Computed values

Crystal	Space group	Functional	Result
silicon (Si)	C2/m	r²SCAN	Bader partial charge averaged over Si sites 0.00 e
Bi2AgSc	P4/nmm	r2SCAN+rVV10	DOS at the Fermi level (SOC included) 0.25 per eV per atom
NaMn(SCN)3·3H2O	P-3	r2SCAN+rVV10	Néel temperature TN 39 K; mean-field critical temperature 108 K; ΘCW -108 K; magnon bandwidth W 11 meV; fastest spin-wave speed 6.9 km s⁻¹
TaFe4Ni15	P4/mmm	r²SCAN	number of 5d electrons per tantalum atom in filled states 4.2; band center ε_5d − EF of occupied Ta states -3.80 eV; number of 3d electrons per iron atom in filled states 6.5; band center ε_3d − EF of occupied Fe states -3.88 eV; number of 3d electrons per nickel atom in filled states 8.8; band center ε_3d − EF of occupied Ni states -2.46 eV
Sc5AuSe4	I4/m	r²SCAN	bulk modulus B 83 GPa
Cd3NaCs4F12	Im-3m	r²SCAN	net spin moment 0.05 Bohr magnetons per atom
Ga3AuPt4La2	P-4m2	r²SCAN	interband contribution to ε2 at 0.5 eV 102; interband contribution to ε2 at 0.75 eV 60; interband contribution to ε2 at 1 eV 37; interband contribution to ε2 at 1.25 eV 27; interband contribution to ε2 at 1.5 eV 19; interband contribution to ε2 at 2 eV 13
WNb2O7F	Cmmm	r2SCAN+U	theoretical band gap 0.00 eV